First-principles data

[HSE06] zinc-blende GaSb [F-43m], C on Ga's site (remark: this method missed its lab check): lowest thermodynamically stable charge state = -1 e
[DD-RSH-CAM] MgO (magnesium oxide), interstitial Ag (remark: a lower state may be missing; a further charge may be stable; this method missed its lab check): lowest thermodynamically stable charge state = -1 e
[DD-RSH-CAM] FeSi-type ruthenium monosilicide, Te-for-Si substitution (remark: a further charge may be stable; this method missed its lab check): lowest thermodynamically stable charge state = 0.00 e
[HSE06] α-calcium fluoride, H-for-F substitution (remark: a charge may not be stable): lowest thermodynamically stable charge state = -2 e
[r2SCAN with HSE06 band edges] B-tantalum pentoxide, Rh-for-Ta substitution: lowest thermodynamically stable charge state = -3 e
[HSE06] monoclinic arsenic triselenide, Mg-for-As substitution, 4e Wyckoff site, 3 Se neighbours, mean distance 2.42 Å (remark: not checked against measurements): lowest thermodynamically stable charge state = -1 e
[HSE06] beta-silicon nitride, interstitial Mn (remark: a lower state may be missing; the carriers may be the host's own; a charge may not be stable; this method missed its lab check): lowest thermodynamically stable charge state = -3 e
[r2SCAN+rVV10 with HSE06 band edges] 2H-tungsten disulfide, Ga-for-W substitution (remark: this method missed its lab check): lowest thermodynamically stable charge state = -2 e
[HSE06] cubic Y2O3 [Ia-3], Zn on Y's site, on the 24d site with 6 O neighbours at a mean 2.28 Å (remark: the carriers may be the host's own; a charge may not be stable; a further charge may be stable; not checked against measurements): lowest thermodynamically stable charge state = -3 e
[HSE06] zinc-blende AlAs [F-43m], Ni on Al's site (remark: a charge may not be stable; this method missed its lab check): lowest thermodynamically stable charge state = -2 e
[r2SCAN+rVV10 with HSE06 band edges] ZnTe [F-43m], Ta on Zn's site: lowest thermodynamically stable charge state = -1 e
[HSE06] sphalerite (zinc sulfide), As-for-S substitution (remark: not checked against measurements): lowest thermodynamically stable charge state = -1 e